Simulation summary

unsupported (111) thin film of fluorite-structured CeO2 (Fm-3m) with 5 cation layers, 3 O per face in a 51 Å² surface unit cell, each replaced with 2 F by r2SCAN+rVV10 (remark: not checked against measurements) -> average metal–fluorine bond distance for surface F bonded to 2 cations 2.35 angstrom, mean Bader charge of 2-coordinate fluorine at the surface -0.71 e, average metal–fluorine bond distance for surface F bonded to 3 cations 2.41 angstrom, mean Bader charge of 3-coordinate fluorine at the surface -0.75 e, average metal–oxygen bond distance for surface O bonded to 3 cations 2.26 angstrom, mean Bader charge of 3-coordinate oxygen at the surface -1.10 e
silicon vacancy near the interface of SiO2 with the two polar faces of 4H-SiC in model 3, 3.2 Å into the 4H-SiC from interface 1, the Si face, (0001), of 4H-SiC against SiO2, at a site bonded to 4 C, Fermi level at the VBM of 4H-SiC, against Si by r²SCAN (remark: one site in one model; the defect moves or rebonds away from this site; not checked against measurements) -> E^f (q = +2) 5.12 eV, E^f (q = +1) 5.87 eV
reaction Ir(CH2CHCH2)(CO)3(g) + 7/4 O2(g) → Ir(s) + CH2CCH2(g) + 3 CO2(g) + 1/2 H2O(g) by ωB97M(2) with measured sublimation enthalpies (remark: the same calculation in ωB97M-V missed its lab check) -> reaction enthalpy at 298 K -6.73 eV
Ge(111) saturated with one H on every outermost Ge atom, reaction Ge-H* + WF6 → Ge-WF5* + HF (ligand exchange on a hydrogen-ended surface), 1.25 nm² simulation cell by transition-state theory on HSE06-D3(BJ)//r2SCAN+rVV10 with a ωB97M-V cluster correction (remark: not checked against measurements) -> log10 r (r in s⁻¹ per free site), from the gas phase at 1 Torr and 100 °C -19.7, log10 r (r in s⁻¹ per free site), from the gas phase at 1 Torr and 200 °C -15.2, log10 r (r in s⁻¹ per free site), from the gas phase at 1 Torr and 300 °C -12.2, log10 r (r in s⁻¹ per free site), from the gas phase at 1 Torr and 400 °C -10.1
Si-rich hydrogenated amorphous silicon nitride (a-SiN:H, 13 at.% H, Si52N56H16 supercell), reaction Si-Si + HCl → Si-Cl + H-Si of one molecule with one Si-Si bond, at a single typical bond 2.41 Å long, where the attacked atom has 1 Si–H, 2 Si–N and 1 Si–Si bonds and the leaving atom has 3 Si–N and 1 Si–Si, its back-bonds at 107°, 110° and 111° to the reacting bond by PBE0-D3(BJ) on r2SCAN+rVV10 geometries (remark: not checked against measurements; the glass is a bond-switching model) -> relative energy ΔE of the reactant complex (free gas + empty glass = 0) 1.40 eV
cubic Y2O3 (space group Ia-3), interstitial Zn, in the lowest form on its migration path by GGA-PBEsol (remark: not checked against measurements) -> lowest principal value of the elastic dipole tensor for q = +2, EF = E_VBM (positive = expansive) 7.0 eV, intermediate principal value of the force dipole tensor (elastic dipole, positive for dilation of the crystal) in the +2 charge state, EF at the valence band top 9.5 eV, largest principal value of the elastic dipole tensor in charge state +2 with the Fermi level at the VBM (positive for lattice expansion) 12.5 eV
tetragonal Al1 Ti1 (space group P4/mmm), argon interstitial migration by r2SCAN+rVV10 on rescaled r2SCAN geometries (remark: not checked against measurements; run without spin, though r2SCAN would give the crystal moments; reaching this path from the most stable site may cost more) -> Em in the (001) plane (w/o ZPE) 1.20 eV, Em in the (001) plane (incl. r2SCAN ZPE) 1.18 eV
Si-doped BP (F-43m, 6.25% of P sites substituted, 2.7×10²¹ cm⁻³), periodic neutral impurities, r2SCAN lattice of the undoped host, spin-orbit coupling neglected by HSE06 on r2SCAN geometries (remark: this method missed its lab check) -> optical effective mass m*_opt (undoped host, rigid bands, same hole concentration) 0.442 m0, unscreened plasma frequency ħω_p (rigid-band model of the undoped host, same hole density) 2.89 eV
the reaction SiH3CH3* → CH3* + SiH3* on Si-terminated tetragonal MoSi2(112) precovered with 4.0 N(CH3)2 per nm², 1.24 nm² cell by harmonic transition-state theory on optB88-vdW//rev-vdW-DF2 (remark: the same calculation in rev-vdW-DF2 missed its lab check on clean surfaces' barriers; an adsorbed state may be short-lived; the barrier may be too low, as DFT didn't follow the whole path) -> log10(k_rev/s⁻¹) at 300 °C, per site at unit coverages -3.4
diamond (C), complex formed by a substitutional sulfur impurity and a substitutional beryllium impurity, charge -1, spin 1/2, about Cs symmetry, nucleus: Be with 3 C at 1.61 Å and 1 S at 1.76 Å, part of the defect, 1.76 Å from the atom with the most spin by r2SCAN on HSE06 geometries -> isotropic ⁹Be HFCC a_iso 1.88 MHz, ⁹Be anisotropic hyperfine parameter b (A∥ = a + 2b) -0.29 MHz, e²qQ/h (⁹Be) 1.72 MHz, atomic spin population (Voronoi partitioning) 0.002 electrons
monoclinic HfO2, complex formed by an yttrium-on-hafnium substitution and a tantalum-on-hafnium substitution, lowest-energy configuration for each charge state by HSEsol (remark: its two charges lie on unlike sites or axes; not checked against measurements) -> acceptor ionization energy (0/1-) 4.84 eV, pressure coefficient of ε(0/-1) − EV 22 meV/GPa, pressure coefficient of EC − ε(0/-1) -11 meV/GPa
the gas-phase dissociative ionization e⁻ + SnF4(OH2) → SnF4⁺ + H2O + 2 e⁻ by CCSD(T)//ωB97X-D3(BJ) (remark: not checked against measurements) -> thermochemical onset at 0 K 15.05 eV
Ga-doped ZnTe (F-43m, 6.25% of Zn sites substituted, 1.1×10²¹ cm⁻³), periodic doping, neutral charge state, lattice vectors held at pristine r2SCAN+rVV10 values, SOC off by TASK on r2SCAN geometries (remark: not checked against measurements) -> calculated bandgap of the undoped material 2.618 eV, calculated Eg between filled and empty bands (doped supercell, sampled k-points) 0.222 eV
B diffusion along the Σ5 (310)[001] symmetric tilt grain boundary in bcc Mo by GGA-PBEsol (remark: the same calculation in r2SCAN missed its lab check) -> Em of interstitial B along [001] 2.15 eV, Em of interstitial B along [1-30] 2.15 eV
c-In2O3, cadmium-on-indium substitution, charge +1, spin 1, on the In site with 6 O at a mean 2.19 Å, about C2 symmetry, nucleus: O with 3 In at 2.16 to 2.19 Å and 1 Cd at 2.25 Å, 2.84 Å from the atom with the most spin, mean of 2 alike by HSE (remark: a lower, rearranged state exists) -> oxygen-17 hyperfine interaction tensor eigenvalue closest to zero 3.52 MHz, principal component of A(¹⁷O) with the second-largest magnitude 4.56 MHz, principal component of A(¹⁷O) with the largest absolute value -26.1 MHz, core-polarization contribution to the ¹⁷O isotropic hyperfine coupling constant 9.03 MHz
cubic As1 Ga1 (space group F-43m), Fe substituting for Ga at the (110) antiphase boundary, after a lateral shift from the ideal structure, charge state 0 by HSE06 on r2SCAN geometries (remark: not checked against measurements; an electronic state is unsure; the guest's magnetic state differs between sites) -> E_seg at the site nearest the fault plane, negative for binding 0.003 eV
B1 MgO with 1 substitutional Cd on the Mg sublattice per 16-formula-unit supercell, Im-3m, σij = 0, pseudocubic apc ≤ bpc ≤ cpc by LDA (remark: the same calculation in r2SCAN+rVV10 missed its lab check) -> soft-mode frequency (E ∥ a) 342 cm^-1, polar soft-mode frequency ωSM along b 342 cm^-1, soft-mode frequency ωs in the c direction 342 cm^-1, soft-mode dielectric strength normalised to the sum over all polar phonons (E ∥ a) 0.29, relative weight of the soft mode in the phonon part of the permittivity (E ∥ b) 0.29, soft-mode fraction of the ionic dielectric constant along c 0.29
monoclinic ZrO2, complex formed by an yttrium-on-zirconium substitution and a carbon-on-oxygen substitution, charge +3, at a 3-fold site of O, C1 symmetry, local vibrational mode: the highest of 3, mainly a stretch of O-C by r²SCAN -> proportion of the vibrational mode's kinetic energy localised on the carbon of the defect 0.61, mode kinetic energy fraction on O at 1.30 Å from the defect's C 0.33, mode kinetic energy fraction on O at 1.32 Å from the defect's C 0.06
InAl3P4 (space group P-43m), Ca on In's site, an ordered alloy by r²SCAN -> nearest-neighbour distance dNN of Ca (neighbour: P), charge 0 2.69 angstrom, magnitude of the Ca displacement from its lattice site for defect charge 0 0.24 angstrom, nearest-neighbour distance dNN of Ca (neighbour: P), charge -1 2.69 angstrom, magnitude of the Ca displacement from its lattice site for defect charge -1 0.02 angstrom
reaction SiH3Cl* → SiH3* + Cl* on Ni/Si-terminated NiSi(111) precovered with 1.9 (EtCp) per nm², periodic surface cell of 1.54 square nanometres by rev-vdW-DF2 -> dTS(Si-Cl), breaking bond 2.40 angstrom, magnitude of the imaginary vibrational wavenumber at the saddle point, slab kept rigid 60 cm^-1, net adsorbate charge at the transition state from Bader analysis -0.33 e, zero-point energy contribution to the forward activation barrier -0.02 eV
gas-phase ion-pair formation e⁻ + Sb(NMe2) → Sb⁻ + NMe2⁺ (rearranged) + e⁻ by B2GP-PLYP-D3(BJ)//ωB97X-D3(BJ) (remark: not checked against measurements; a ground state's spin is unsure) -> thermochemical onset at 0 K 6.67 eV
β-Si3N4(0001) surface terminated with 6.0 NH2 and 6.0 NH per nm², band of the rock of NH2 bonded to Si (3 modes per cell) at the reacting site before the step N-H* + Mo(NtBu)2(NMe2)2 → N-Mo(NtBu)2(NMe2)* + HNMe2, slab model with a cell area of 1.5 nm² by GGA-PBEsol (remark: not checked against measurements; rough, from few k-points) -> IIR per cell (in-plane, x + y) 370 km/mol
one Ti atom on free-standing monolayer 1T-ZrS2 with two S vacancies, one in each face and as close as they can be by HSE06+rVV10 on r2SCAN+rVV10 geometries (remark: the same calculation in r2SCAN+rVV10 missed its lab check; includes a lasting relaxation of the sheet; the empty opening is metastable) -> ΔETS for passing through the sheet (ref. adatom on pristine sheet) 0.97 eV
vdW bilayer of In2S3 with α-In2Se3-type layers stacked AbBcA BaCcB and their four-coordinate sides pointing away from each other, under 4 GPa of vertical compressive stress, atomic planes lettered upward, capitals mark anions by HSE06 on r2SCAN+rVV10 geometries (remark: not checked against measurements; a layer's own planes slip at some shifts, so it may keep its form only by symmetry) -> calculated VBM–CBM gap 1.6 eV
hydroxylated α-Al2O3(0001) with 15.3 bridging OH per nm², reaction O-H* + Al2Cl6 → O-Al2Cl5* + HCl (first ligand exchange), computational cell spanning 1.37 nm^2 by RPBE//r2SCAN+rVV10 (remark: r2SCAN+rVV10 missed its lab check on barriers; a barrierless path may exist; a higher saddle may lie on the way; other bonds change too; the path ends above the lowest product, and the step's own rise may be far lower) -> overall Ea (max. rise from any state to a later state, incl. desorption) 1.06 eV
reaction Rh(MeCp)(chd)(g) + 12 O2(g) → Rh(s) + 12 CO2(g) + 15/2 H2(g), chd: 1,3-cyclohexadiene by r2SCAN+rVV10//rev-vdW-DF2 (remark: this method missed its lab check, putting depositions too far uphill) -> ΔEel for the reaction -46.40 eV, thermodynamic driving force as ΔG of reaction at 200 °C, each gas at 1 bar -50.88 eV, thermodynamic driving force as ΔG of reaction at 300 °C, each gas at 1 bar -51.60 eV, thermodynamic driving force as ΔG of reaction at 400 °C, each gas at 1 bar -52.35 eV
cluster of 6 Mg atoms on the clean rutile TiO2(110) surface, most stable configuration found, no reaction with the surface by r2SCAN+rVV10 (remark: this method missed its lab check; a larger cell may hold a lower, longer shape; rests on an intact structure that is metastable against reacting with the surface; depends on the slab's thickness) -> binding energy per atom relative to isolated adatoms (positive = bound) -0.28 eV, adatom detachment energy (one atom, final state an isolated adatom) -0.60 eV, E_form per atom (vs. bulk metal) -0.38 eV, energy released per atom on forming the adsorbed cluster from free gas-phase atoms (positive if exothermic) 2.19 eV, fragmentation energy into adsorbed clusters of 4 and 2 atoms -1.31 eV, fragmentation energy into adsorbed clusters of 3 and 3 atoms -1.50 eV
CH3NC(CH2)N adsorbate on NiAl(100), Al-terminated by rev-vdW-DF2 (remark: this method missed its lab check) -> E_form (ref. CH4(g), NH3(g), H2(g)) 0.90 eV
zircon (ZrSiO4), zirconium-site vacancy, spin state with total moment 0 μB for defect charge -2 and 1 μB for defect charge -3 by HSE (remark: one charge is never the lowest (negative U)) -> configuration-coordinate difference ΔQ between the q = -2 and q = -3 equilibrium geometries 6.01 amu^½ Å, largest single-atom relaxation between charge states -2 and -3 0.85 angstrom
amorphous InGaZnO_x (In/Ga/Zn molar ratio 3/1/1), In atom (with a share of the trapped electrons; neighbours O at 2.12, 2.13, 2.27 and 2.38 Å; nearest metal Ga at 2.76 Å; 1.62 Å from the defect) at an O vacancy (charge 0; the missing O was bonded to 2 In and 1 Ga; nearest metals In at 1.6 Å, Ga at 1.7 Å, In at 2.2 Å, In at 3.1 Å and Zn at 3.5 Å) by HSE06 on r2SCAN geometries (remark: such values missed their lab check, which had only other elements; a learned potential made the glass; the sign means little, as η is near 1) -> ¹¹⁵In quadrupolar coupling constant C_Q 324 MHz, asymmetry parameter of the nuclear quadrupole interaction 0.99
hexagonal C1 Mo1 (space group P-6m2), solute Ti atoms, chemical potentials bounded by the elemental phases or spontaneous vacancy formation, competing compounds not considered by PBEsol on r2SCAN geometries (remark: the same calculation in r2SCAN missed its lab check) -> equilibrium Ea for Mo-vacancy-assisted diffusion from the ground-state site, Mo-rich 9.14 eV, activation energy for Mo-vacancy-mediated diffusion at equilibrium under C-rich conditions, referenced to the most stable site 8.69 eV
α-cristobalite SiO2(101) with 4.9 NH2 per nm², etch step (*O)3Si(NH2) + HF(g) + H2O(g) → (*O)2SiF(NH2) + *OH + H2O(g) (HF breaking the Si-O back bond, with H2O as the proton's relay), lateral cell size: 1.63 nm² by HSE06-D3(BJ)//r2SCAN+rVV10 with a ωB97M-V cluster correction (remark: r2SCAN+rVV10 missed its lab check on barriers; a lower path may exist; the surface is metastable, as it has a lower form) -> energy barrier from the adsorbed reactants to the transition state 1.58 eV, barrier height relative to the separated reactants 0.38 eV, ΔE‡_rev (adsorbed products → TS) 0.51 eV